{"formula": "amorphous phase of In-Ga-Zn-O with 2:1:3 cation stoichiometry", "case": "O atom (neighbours Ga at 1.90 Å (which has 4 O), Zn at 2.00 Å (4 O), Zn at 2.08 Å (4 O), In at 2.45 Å (6 O), Zn at 2.50 Å (5 O)), undefected host, quenched structure no. 4, broadening width 1 eV, energies corrected to reproduce the experimental peak in ZnO", "xc": "r2SCAN with a full core hole", "remark": "such values missed their lab check; a learned potential made the glass", "onset of the O K-edge absorption (where the cross-section reaches 0.25 Mb) [eV]": 532.40, "centroid of the O K-edge absorption (over 528 to 548 eV) [eV]": 538.11, "peak energy of the O K-edge absorption (1st of 2 peaks) [eV]": 534.8, "peak energy of the O K-edge absorption (2nd of 2 peaks) [eV]": 537.2}
{"formula": "amorphous indium zinc oxide with an atomic In:Zn ratio of 1:5", "case": "In atom (bonded to 5 O; 2.98 Å from the defect) at an O vacancy (charge 0; the missing O was bonded to 4 Zn; nearest metals Zn at 1.6 Å, Zn at 1.7 Å, Zn at 1.8 Å, Zn at 2.5 Å and In at 3.0 Å)", "xc": "r²SCAN", "remark": "not checked against measurements; a learned potential made the glass; it may ionize in a larger cell; with the core hole its sign may differ", "initial-state In 1s binding-energy shift (relative to its element's mean in the defect-free film) [eV]": 0.32, "initial-state In 1s binding-energy shift (relative to the same atom without the defect) [eV]": 0.01}
{"formula": "(0001) face of ruthenium with 25% of its hcp hollows filled by oxygen in a 2×2 superstructure", "case": "O atom (bonded to C and Si) of intact adsorbed (3-aminopropyl)triethoxysilane, surface coverage 0.57 nm⁻²", "xc": "r2SCAN ΔSCF on r2SCAN+rVV10 geometries", "remark": "not checked against measurements", "initial-state part of the O 1s shift (relative to O bonded to C and Si in gaseous APTES, after adding the adsorbate-free surface's work function) [eV]": 1.97}
{"formula": "gaseous BCl2(acac)", "case": "name: (acetylacetonato)dichloroborane", "xc": "G0W0@ωB97X-D3(BJ)//ωB97X-D3(BJ)", "remark": "not checked against measurements", "binding energy of occupied level 22 (counted from the highest, with levels of like energy grouped) [eV]": 26.3, "binding energy of occupied level 23 (counted from the highest, with levels of like energy grouped) [eV]": 33.0, "binding energy of occupied level 24 (counted from the highest, with levels of like energy grouped) [eV]": 34.0}
{"formula": "ZrN", "sg": "Fm-3m", "case": "He diffusing interstitially, p(He) = 1 bar, dilute-solution approximation, compound formation neglected", "xc": "r2SCAN + harmonic transition-state theory", "remark": "not checked against measurements", "log10 of the permeability in atoms/(m s) (100 °C)": -52.9, "log10 of the permeability in atoms/(m s) (400 °C)": -22.1, "log10 of the permeability in atoms/(m s) (800 °C)": -7.9}
{"formula": "layered hexagonal (held flat) GaN with Zn on 4.17% of the cation sites and Sn on 4.17% of the cation sites", "case": "stress-free, one quasi-random Ga44Zn2Sn2N48 cell", "xc": "HSE06 on r2SCAN+rVV10 geometries", "remark": "this method missed its lab check", "theoretical band gap (counting any defect levels) [eV]": 2.49}
{"formula": "gas-phase ion-pair formation e⁻ + guan → (CH3)2CHNCNCH(CH3)2⁻ + NMe2⁺ (rearranged) + e⁻", "case": "parent molecule: the neutral radical of the N,N'-diisopropyl-2-dimethylamidoguanidinato ligand", "xc": "PBE0-D3(BJ)//ωB97X-D3(BJ)", "remark": "not checked against measurements", "thermochemical threshold energy at 0 K [eV]": 7.05}
{"formula": "zinc-blende GaP", "case": "Ru incorporated on the Ga sublattice (Ru_Ga), charge -1, spin 1, about C3v symmetry, nucleus: P with 4 Ga at 2.35 to 2.37 Å, 5.95 Å from the atom with the most spin, mean of 6 alike", "xc": "HSE", "remark": "the ground state is unsure; the isotropic part lacks core polarization", "isotropic ³¹P hyperfine coupling a [MHz]": 35.4, "axial ³¹P hyperfine coupling b (A∥ = a + 2b) [MHz]": 3.38}
{"formula": "amorphous indium zinc oxide with an atomic In:Zn ratio of 2:1", "case": "O atom (of those within 4 Å) whose 1s level changes most at an O vacancy (charge +2)", "xc": "r2SCAN with a full core hole", "remark": "such values missed their lab check; a learned potential made the glass; some sites aren't minima in HSE06; some sites include a lasting rearrangement of the glass", "onset of the O K-edge absorption (where the cross-section reaches 0.25 Mb, with 1 eV broadening, calibrated to ZnO's measured peak, mean over 35 sites) [eV]": 531.26, "onset of the O K-edge absorption (where the cross-section reaches 0.25 Mb, with 1 eV broadening, calibrated to ZnO's measured peak, lowest of 35 sites) [eV]": 530.71, "onset of the O K-edge absorption (where the cross-section reaches 0.25 Mb, with 1 eV broadening, calibrated to ZnO's measured peak, highest of 35 sites) [eV]": 531.94, "scatter (1σ) of the onset of the O K-edge absorption (over 35 sites) [eV]": 0.27, "onset of the O K-edge absorption (where the cross-section reaches 0.25 Mb, with 1 eV broadening, calibrated to ZnO's measured peak, mean over the 4 sites where it's bonded to 2 In and 1 Zn) [eV]": 531.16, "onset of the O K-edge absorption (where the cross-section reaches 0.25 Mb, with 1 eV broadening, calibrated to ZnO's measured peak, mean over the 3 sites where it's bonded to 2 In and 2 Zn) [eV]": 531.32}
{"formula": "bare Si(111), with adatoms and rest atoms (2×2)", "case": "one impact of a neutral 50 eV Ar atom, incident along the normal, on a line that passes 1.28 Å from Si 1.3 Å below the top and 1.35 Å from Si 1.8 Å below the top, slab at 0 K, at the moment of the greatest force on the projectile", "xc": "r²SCAN", "remark": "not checked against measurements; one trajectory, not a mean", "potential energy (relative to the slab at rest and the projectile far away) [eV]": 14.89}
{"formula": "gaseous Ag(PF3)", "case": "name: (trifluorophosphine)silver", "xc": "binary-encounter-Bethe (BEB) theory on G0W0 levels//ωB97X-D3(BJ)", "remark": "not checked against measurements", "electron-impact ionization rate coefficient (Maxwellian electrons, kT = 2 eV) [m³/s]": 8.3e-16, "electron-impact ionization rate coefficient (Maxwellian electrons, kT = 3 eV) [m³/s]": 4e-15, "electron-impact ionization rate coefficient (Maxwellian electrons, kT = 5 eV) [m³/s]": 1.9e-14, "electron-impact ionization rate coefficient (Maxwellian electrons, kT = 10 eV) [m³/s]": 8.3e-14}
{"formula": "m-HfO2", "case": "W–Ba complex (W_Hf–Ba_Hf), charge -1, spin 1/2, about C1 symmetry, nucleus: O with 1 W at 2.11 Å and 3 Hf at 2.17 to 2.36 Å, 2.11 Å from the atom with the most spin", "xc": "PBEsol on HSE06 geometries", "isotropic ¹⁷O hyperfine coupling a [MHz]": 0.82, "axial ¹⁷O hyperfine coupling b (A∥ = a + 2b) [MHz]": -6.94, "quadrupole coupling eQVzz/h of ¹⁷O [MHz]": -1.51, "net spin on the atom (in its Voronoi cell) [electrons]": 0.062}